At the HSE06-D3(BJ)//r2SCAN+rVV10 level, the reaction Ge2H5* → GeH2* + GeH3* (decomposition of an adsorbed fragment; the group's GeH3 moves to a surface Ge atom that is three or more bonds from its site, and its Ge atom bonds to a surface Ge atom that is bonded to its site) at the two atoms of one dimer (Ge-Ge2H5 and Ge-H) on otherwise clean Si(001)-2×1, with its top layer of Ge (2.36 nm² cell) (remark: r2SCAN+rVV10 missed its lab check on barriers; a lower path may exist; other bonds change too) shows an Ea of 2.37 eV and a reverse barrier height with respect to an intermediate of 3.16 eV.
According to rev-vdW-DF2, monolayer puckered SnS (free-standing) containing C_S (remark: not checked against measurements) has a formation energy when neutral (from graphite and α-S) of 4.54 eV.